Computed values

[r2SCAN meta-GGA] Hf5CN4 (space group C2/m, no. 12): shortest interatomic contact = 2.231 Å
[PET-MAD-S 1.6 (machine-learned potential)] LiCa5Zn5Sn (space group Imm2): volume = 23.4 Å3/atom
[WC] Rb2RuI6 (space group Fm-3m, no. 225): calculated band gap Eg = 0.00 eV
[MACE-MPA-0 (machine-learned potential)] PdAuIn2 (space group P4/mmm, no. 123), Pt substituting for Pd, 1 in 8: substitution energy E_sub = 0.19 eV
[DFT-LDA] K2PbSn2Se4 (space group C2/m, no. 12), (010) surface plane, 4.2 Å film: calculated band gap Eg = 1.19 eV
[HISS+SOC] IrRhIn2 (space group Fm-3m), (110) surface, 11.3 Å film: calculated band gap Eg = 0.00 eV
[r2SCAN meta-GGA] SrLa5Au6 (space group C2/m, no. 12), Ga substituting for Au (next to 6 Au, 6 La and 2 Sr), 1 in 18: lattice parameter a = 5.348 Å, b lattice parameter = 16.07 Å, c-axis lattice parameter = 7.536 Å, average bond length at the dopant site (14 nearest neighbors) = 3.486 Å, ΔV/V (per-atom volumes) = 0.059 %
[DFT (PBEsol)] Zr2Ti6Si7Ge (space group Cm, no. 8), neutral Si vacancy (site 3 of 5), 32-atom cell: density of states N(E) averaged over approximately EF ± 0.4 eV = 0.531 states/eV per atom
[PET-OMAD-S (machine-learned potential)] Zn4Sn3SiP8 (space group C2, no. 5): speed of sound (shear waves, polycrystal) = 3.006 km s⁻¹, θD from the mean sound velocity = 359.2 K
[DFT (PBEsol)] PbCd2SeTe2 (space group Cm, no. 8): electron band mass = 0.32 m_0
[r2SCAN meta-GGA] Mn4Fe7RhSi4 (space group P-43m) (remark: doubtful: it includes the strain energy of another functional's geometry): formation energy = -0.21 eV/atom
[HSE06 hybrid DFT] Ti4NiZn (space group P4/mmm), (101) surface, 11.4 Å film: calculated band gap Eg = 0.00 eV
[HSE06 hybrid DFT] pentaniobium trisilicide (space group Fmmm, no. 69), Cr substituting for Si (9-fold site), 1 in 12: substitution energy E_sub = 4.55 eV
[r2SCAN+SOC] SrTiPt2Al (space group I-4m2): density of states N(E) averaged over approximately EF ± 0.4 eV = 0.823 states/eV per atom
[mBEEF] La2PtAl6Si4 (space group R-3m, no. 166), (10-11) surface plane, 3.6 Å film: WF = 4.23 eV
[DFT (PBEsol)] Mn6Co5Ga (space group Cmmm): polycrystalline longitudinal sound velocity = 6.460 km s⁻¹, speed of sound (shear waves, polycrystal) = 3.591 km s⁻¹, θD from the mean sound velocity = 528.1 K
[DFT (PBEsol)] TaMo (space group P4mm), neutral Mo vacancy (next to 9 Mo and 5 Ta), 24-atom cell, Ta-rich: E_f = 3.78 eV
[HSE06+D3] Sb2OSSe (space group C2/m): lattice parameter a = 11.25 Å, b lattice parameter = 4.054 Å, c-axis lattice parameter = 10.29 Å, crystal density = 5.400 g/cm^3, mean NN distance = 2.300 Å, angle β between the conventional lattice vectors a and c = 103.7 degrees
[DFT-LDA] ScSbO4 (space group Cmmm, no. 65): volume = 11.5 Å3/atom
[DFT-LDA] sodium hexachloropalladate (space group R-3, no. 148), sheet, 2 layers: calculated band gap Eg = 1.68 eV
[PET-OMAD-S (machine-learned potential)] silver tantalate (space group P4/mbm, no. 127), (101) surface plane, 8.0 Å film: surface energy per unit area = 0.83 J m-2
[DFT (PBEsol)] ZrSnS3Se (space group C2/m, no. 12): calculated energy of the lowest unoccupied state relative to the highest occupied state = 0.000 eV
[HSE12s] Ti3AgTe6 (space group R-3, no. 148): calculated band gap Eg = 0.00 eV
[r2SCAN+D3(BJ)-ATM] V5Al3 (space group I4/mmm): density of states N(E) averaged over approximately EF ± 0.2 eV = 0.767 states/eV per atom
[DFT (PBEsol)] AuAlS2 (space group C2/c, no. 15), (001) surface plane, 14.6 Å film: IP = 5.51 eV
[DFT-LDA] CsSnS3, (110) film, about 7 Å thick, with Te for the outermost S: CBM depth below vacuum = 3.65 eV
[PBEsol+DMFT] brownmillerite Sr2MnGaO5, neutral Mn vacancy, 36-atom cell: maximum PM-phase persistent d-shell moment = 2.953 Bohr magnetons, max. instantaneous d moment = 3.148 Bohr magnetons
[r2SCAN meta-GGA] D019 WIr3 (space group P63/mmc), (10-10) surface, 14.3 Å film: mean NN distance = 2.680 Å, slab thickness between the outermost nuclei = 12.49 Å, shortest interatomic contact = 2.640 Å
[optB86b-vdW] TiRu2Ge, (110) film, about 8 Å thick: WF = 4.53 eV
[HSE06 hybrid DFT] Ba3In2Ge4 (space group C2/m, no. 12), (110) surface plane, 8.4 Å film: IP = 2.79 eV
[r2SCAN+SOC] TiMo2Ga2 (space group P4/mbm, no. 127): density of states N(E) averaged over approximately EF ± 0.2 eV = 0.345 states/eV per atom
[LMBJ] Mg2Pb5Se7 (space group P-1): calculated widest gap in the density of states around EF = 1.194 eV, calculated energy of the lowest unoccupied state relative to the highest occupied state = 1.194 eV